formula & symmetry & system & functional & remark & result \\
\hline
the gas-phase dissociation Ti(OtBu)4 → Ti(OtBu)3 + OtBu & - & - & PBE0-D3(BJ)//ωB97X-D3(BJ) & not checked against measurements & ΔE$_{diss}$(0 K) 4.08 eV \\
SiO$_{2}$/Si$_{0.75}$Ge$_{0.25}$(001) strained to Si & - & Si dangling bond (backed by two Si and one Ge, a model of the Pb1 centre) near the interface, 1.0 Å into the Si0.75Ge0.25 from interface 1, total charge 0, reaction: Si-H + HCl → Si-Cl + H2 & r2SCAN & one path at one site in one model; only H's modes are counted; not checked against measurements & ZPE(TS) − ZPE(initial state), H isotope -0.037 eV; ΔE$_{ZPE}$‡ (forward, D) -0.026 eV; ΔE$_{ZPE}$,rev (H) -0.027 eV; zero-point energy correction to the reverse barrier for deuterium -0.019 eV; zero-point energy correction to the reaction energy, with hydrogen -0.010 eV; change in reaction energy due to zero-point energy, deuterated -0.007 eV \\
wurtzite AlN & P63mc & Be on Al's site next to Y on Al's site, charge 0, spin 1/2, about C1 symmetry, nucleus: N with 1 Be at 1.79 Å and 3 Al at 1.88 to 1.89 Å, 2.61 Å from the atom with the most spin & HSE06 & - & ¹⁴N Fermi contact hyperfine constant 17.4 MHz; nitrogen-14 anisotropic hyperfine parameter (A∥ − a)/2 8.17 MHz; ¹⁴N nuclear quadrupole coupling constant 1.13 MHz; electric field gradient asymmetry parameter 0.17; atomic spin population (Voronoi partitioning) 0.155 electrons; s-orbital spin population in the atom's PAW sphere 0.008 electrons \\
H-terminated Ge(111) & - & reaction Si2Cl6(g) + H* → SiCl3* + SiHCl3(g) (exchange with a surface group; the two bonds swap partners) at a surface Ge atom, 1.25 nm² simulation cell & rev-vdW-DF2//r2SCAN+rVV10 & not checked against measurements & adsorption energy prior to reaction, negative for binding -0.32 eV; E(separated products) − E(separated reactants) -0.59 eV; reaction energy excluding product desorption (separated reactants to adsorbed products) -0.88 eV; E$_{des}$ of the gaseous product 0.29 eV \\
NbAl3 & I4/mmm & Zr on Al's site, the lowest of the inequivalent sites & PBEsol on r2SCAN geometries & not checked against measurements & Zr impurity formation energy, referenced to bulk Zr and bulk Al 0.87 eV \\
ZnInGaO$_{4}$ (zinc indium gallium oxide) & R3m, rhombohedral & substitutional iridium impurity at the zinc site, ordered model, q = +3, n$_{def}$ = 1×10²⁰ cm⁻³, without phonon-carrier scattering & HSE06 (partly with r2SCAN force constants) + T-matrix and Boltzmann transport & the same calculation in r2SCAN missed its lab check on dopants that give free carriers; the defect's scattering is probably a little low; the real, disordered material conducts heat much less well & 300 K lattice thermal conductivity k$_{⊥c}$ 18.1 W/(m K); lattice thermal conductivity along the c axis at 300 K 13.3 W/(m K) \\
single H atom adsorbed on clean TaC(100) & - & - & transition-state theory on RPBE with r2SCAN+rVV10's prefactor & the same calculation in r2SCAN+rVV10 missed its lab check on barriers & per-path rate constant for hopping in the lowest-barrier direction at 25 °C 7.3 s⁻¹; per-path rate constant for hopping in the lowest-barrier direction at 100 °C 2100 s⁻¹; per-path rate constant for hopping in the lowest-barrier direction at 250 °C 1.3e+06 s⁻¹; per-path rate constant for hopping in the lowest-barrier direction at 400 °C 4.7e+07 s⁻¹ \\
aqueous cleavage of the Si-O bond of Si(OH)3-OAs(OH)2 (a cluster model of arsenic-doped oxide) by two HF & - & associative route in 1 M pre-associated etchant with 3 extra explicit solvent waters & ωB97M-V/C-PCM//B3LYP-D4 & this method missed its lab check & Gibbs free energy of association of the separated reactants into the reactant complex at 25 °C 22.4 kJ/mol; free energy of the Si–F bond-forming transition state TS1 relative to the isolated reactants at 25 °C 53.5 kJ/mol; ΔG(INT1, adduct) at 25 °C relative to separated reactants 26.6 kJ/mol; free energy at 25 °C of the second activated complex (2 hydrogen transfers) relative to the sum of the individual reactant free energies 52.6 kJ/mol; ΔG(separated reactants → adduct Int2) at 25 °C 39.0 kJ/mol; free energy at 25 °C of the third activated complex (cleavage of the Si-O bond) with the separated reactants taken as zero 45.2 kJ/mol \\
the reaction NH3* + F* → NH2* + HF* on Ir(211) precovered with 12.8 F per nm² & - & 1.09 nm² cell & RPBE//rev-vdW-DF2 & the layer rearranges into a higher form than its reference, and a lower one may exist & E$_{a}$ relative to separately adsorbed reactants 1.68 eV \\
gaseous Mg(SiMe3)2 & - & name: bis(trimethylsilyl)magnesium & ωB97M-V//ωB97X-D3(BJ) & - & Mg-centred 3s character of the orbital holding the additional electron in the structurally relaxed anion 37 %; Si-centred 3p character of the orbital holding the additional electron in the structurally relaxed anion 16 %; Si-centred 3s character of the orbital holding the additional electron in the structurally relaxed anion 8 %; portion of the geometry-optimised anion's extra-electron orbital falling outside the shells occupied in the free atoms 33 %; root-mean-square (RMS) radius of the orbital occupied by the extra electron in the geometry-optimized anion 2.7 Å \\
Si$_{2}$CN$_{4}$ & Aea2, orthorhombic & substitutional scandium impurity at the carbon site & DD-RSH-CAM & this charge state isn't settled & Sc–N nearest-neighbour bond length for charge -1 1.83 Å; off-center displacement of Sc (charge state -1) 1.56 Å; Sc–N nearest-neighbour bond length for charge -2 1.87 Å; off-center displacement of Sc (charge state -2) 1.51 Å; Sc–N nearest-neighbour bond length for charge -3 1.91 Å; off-center displacement of Sc (charge state -3) 1.56 Å \\
wurtzite GaN & P63mc & F on N's site next to Mg on Ga's site, charge 0, spin 1/2, about C1 symmetry, nucleus: Ga with 3 N at 1.95 to 1.96 Å, with the most spin & HSE06 & this charge is never the stable one; the isotropic part lacks core polarization & smallest-magnitude principal value of the ⁶⁹Ga hyperfine tensor 1969 MHz; gallium-69 hyperfine parameter along the principal axis of second-strongest coupling 1969 MHz; largest-magnitude principal value of the ⁶⁹Ga hyperfine tensor 2245 MHz \\